formula  case  theory  remark  total EI cross section (100 eV) [Å²]  total EI cross section (200 eV) [Å²]  total EI cross section (500 eV) [Å²]  total EI cross section (1000 eV) [Å²]
gaseous FeF2  name: iron difluoride  binary-encounter-Bethe (BEB) theory on Hartree-Fock orbitals with an ωB97M-V threshold  not checked against measurements; Hartree-Fock's electronic state may differ from DFT's  4.87  4.67  3.25  2.13
gaseous AsO(OH)2  name: dihydroxooxoarsenic  binary-encounter-Bethe (BEB) theory on Hartree-Fock orbitals with an ωB97M-V threshold  not checked against measurements; its ionization threshold is unsure  7.39  6.32  3.93  2.44
gaseous SnCl3(O2CH)  name: trichloro(formato)tin  binary-encounter-Bethe (BEB) theory on Hartree-Fock orbitals with an ωB97M-V threshold  not checked against measurements  15.3  12.3  7.30  4.44